Simulation summary

[transition-state theory on r²SCAN+rVV10] amorphous Al2O3 with 7.2 OH per nm², reaction O-H* + Ru(EtCp)2 → O-Ru(EtCp)* + EtCpH (Ru(EtCp)2 = bis(ethylcyclopentadienyl)ruthenium) at a full inhibitor layer of (dimethylamino)trimethylsilane (bound by SiMe3(NMe2) + H* → SiC3H9* + C2H7N; 2.7 per nm²), less one molecule per cell,, 1.11 nm² cell, gas at 10 Pa (remark: not checked against measurements; an unconfirmed saddle; one patch of a glass that a learned potential made; the slab has a lower form; with estimated vibrations): log10 of the net rate per site in s⁻¹ at 150 °C, ignoring competing reactions = -25.6, log10 of the net rate per site in s⁻¹ at 250 °C, ignoring competing reactions = -21.2, log10 of the net rate per site in s⁻¹ at 350 °C, ignoring competing reactions = -18.2
[r2SCAN meta-GGA] amorphous In-Zn-O with In:Zn = 1:2, Zn atom (bonded to 3 O and 1 H; to 4 O without the defect; 1.69 Å from the defect) at an O vacancy holding one H (charge -1; as H on metal; the missing O was bonded to 1 In and 3 Zn; nearest metals In at 1.9 Å, Zn at 1.9 Å, Zn at 2.3 Å, Zn at 2.4 Å and Zn at 3.6 Å) (remark: not checked against measurements; a learned potential made the glass; it may ionize in a larger cell; metals trap two of the electrons, and in HSE06 such forms are almost never as stable as charge +1; without the cell's charged background, about 0.2 eV higher per unit of positive charge; with the core hole its sign may differ): initial-state chemical shift of the Zn 1s binding energy from its mean in the defect-free film = 0.51 eV, initial-state Zn 1s core-level binding energy shift relative to the same atom in the defect-free structure = 0.46 eV
[PBEsol ΔSCF on r²SCAN+rVV10 geometries] low-cristobalite SiO2(101) with surface Si–CH3 species at an areal density of 4.9 nm⁻², C atom (in C4H12N2Sn, which has no bond to the surface; bonded to 3 H and N; one of 4 alike) of reacted Sn(NMe2)4 (split into C7H21N3Sn (with CH3 from the slab, with no bond to the surface) and C2H6N (on Si)), coverage 0.61 per nm² (remark: not checked against measurements; other products may be lower): C 1s binding energy shift with respect to C bound to 3 H and one N in gas-phase TDMASn = -0.94 eV
[r2SCAN meta-GGA] non-crystalline InGaZnO4, In atom (bonded to 6 O; 2.71 Å from the defect) at interstitial H (charge +1; as a hydroxyl; nearest metals Zn at 2.4 Å, In at 2.7 Å, In at 2.9 Å, Zn at 2.9 Å and In at 2.9 Å) (remark: such values missed their lab check, which had only other elements; a learned potential made the glass; includes a lasting rearrangement of the glass): nuclear quadrupole interaction constant C_Q(¹¹⁵In) = -212 MHz, asymmetry parameter of the nuclear quadrupole interaction = 0.70
[r²SCAN+rVV10] bare (110) face of tungsten, reaction [C7H7N]H* + Hf(NMe2)4 → [C7H7N]Hf(NMe2)3* + HNMe2 (Hf(NMe2)4 = tetrakis(dimethylamido)hafnium) at a full inhibitor layer of p-toluidine (bound by toluidine → C7H8N* + ½ H2; 2.0 per nm²), 1.48 nm² cell: Bader partial charge on the reacting H atom in the transition-state structure = 0.49 e, Bader partial charge on the reacting Hf atom in the transition-state structure = 2.38 e
[r2SCAN meta-GGA] magnesium oxide (Fm-3m), P_{i} center (remark: the spin is unsure; a lower state may be missing): number of unpaired electrons in the +5 charge state = 0.0, number of unpaired electrons in the +3 charge state = 0.0, number of unpaired electrons in the +1 charge state = 0.0, number of unpaired electrons in the 0 charge state = 1, number of unpaired electrons in the -1 charge state = 0.0
[HSE06 on r²SCAN geometries] amorphous Ga-Zn oxide (Ga:Zn = 2:1), O atom (neighbours Ga at 1.83 Å (which has 3 O), Zn at 2.10 Å (4 O), Ga at 2.11 Å (5 O), Zn at 2.11 Å (4 O); 3.21 Å from the defect) at an O vacancy (charge +1; the missing O was bonded to 3 Ga; nearest metals Ga at 1.5 Å, Ga at 2.0 Å, Ga at 2.9 Å, Zn at 3.4 Å and Ga at 3.5 Å) (remark: a learned potential made the glass; this form is never the stable one in HSE06): site-projected s spin magnetisation (PAW sphere) = 0.005 electrons, p-orbital spin population in the atom's PAW sphere = 0.096 electrons
[rev-vdW-DF2//r²SCAN+rVV10] BF3 adsorbed on β-Si3N4(0001) with 6.0 NH2 and 6.0 NH per nm², coverage 0.67 per nm², intact (remark: not checked against measurements): electronic adsorption energy ΔE_ads, exothermic negative = -1.34 eV
[transition-state theory on r²SCAN+rVV10] bare (0001) face of ruthenium, reaction HfCl4 → HfCl3* + Cl* at a full inhibitor layer of methanethiol (bound by MeSH → CH3S* + ½ H2; 6.3 per nm²), less one molecule per cell,, 1.57 nm² cell, gas at 10 Pa (remark: not checked against measurements; an unconfirmed saddle; the inhibitors move aside, over an unknown barrier; with estimated vibrations): activation energy for reaction out of the adsorbed state from the Arrhenius equation at 250 °C = 0.33 eV, log10 of the pre-exponential factor for the reaction from the adsorbed state in s⁻¹ at 250 °C = 13.1, base-10 logarithm of the unimolecular rate constant from the adsorbed state in s⁻¹ at 250 °C = 9.9, base-10 logarithm of the reverse rate coefficient in s⁻¹ at 250 °C = 11.0, log10 of the forward rate per site in s⁻¹ at 250 °C, ignoring the reverse reaction = 4.1
[ωB97X-D3(BJ)] reactant complex of the gas-phase abstraction TiCpCl3 + H → TiCpCl2 + HCl, doublet: Ti-Cl bond length (bond that breaks during the reaction) = 2.21 Å, titanium-chlorine bond order from Mayer analysis for the bond that the reaction breaks = 1.13, r_H–Cl (bond formed during the reaction) = 3.78 Å, H-Cl MBO (bond formed on reaction) = 0.00
[DD-RSH-CAM + a hydrogenic model with r²SCAN's band mass] rutile tin dioxide, Br_{O} center (remark: the host's gap may be too wide; this method missed its lab check): (1+/0) charge transition level above the VBM = 4.12 eV, donor ionization energy (1+/0) = 0.03 eV
[r2SCAN meta-GGA] near-interface regular Hf–O bond, a-HfO2 on a-In2O3, 1.5 Å into the amorphous HfO2 from interface 2, total charge 0, reaction: Hf-O + H2O → Hf-OH + H-O (remark: one path at one site in one model; the bonds that change differ from those named; not checked against measurements): forward barrier height = 0.77 eV, energy of the transition state relative to the final state = 0.33 eV, ΔE_rxn = 0.44 eV
[LDA on r²SCAN+rVV10 geometries] freestanding (110)-oriented tetragonal HfO2 (P42/nmc) thin film with a thickness of 6 cation layers, indexed on a 3.6 × 3.6 × 5.2 Å cell, with 2 HCl taken up on each face per 26 Å² cell (remark: not checked against measurements; it may have no barrier to the lower form; sensitive to the arrangement of H; only metastable): absolute vacuum-level difference between the two surfaces = 0.01 eV
[r²SCAN+rVV10] a-Si2N2O with mixed termination (1.7 NH2 + 3.4 OH + 3.4 NH per nm²), reaction O-H* + PH2(tBu) → O-PH(tBu)* + H2 (PH2(tBu) = (tert-butyl)phosphine), 1.18 nm² cell (remark: its edge-sharing tetrahedra may be unusually reactive; one patch of a glass that a learned potential made; the slab has a lower form): bond distance of the new P-O bond in the final state = 1.63 Å
[rev-vdW-DF2] atomic N adsorbed on TiN(111), with a full layer of O in the places of the next N, coverage 1.08 per nm² (remark: an idealized termination; a bond of the surface opens): d_min(N_ads-Ti_surf) = 1.98 Å
[DFT-LDA] Mg-doped ZnO in the planar-constrained layered hexagonal phase (50% cation substitution, dopants sequentially filling neighboring (0001) planes), stress-free, Zn24Mg24O48 cell (remark: not checked against measurements): energy relative to the wurtzite-type (B4) structure = 3.5 meV per formula unit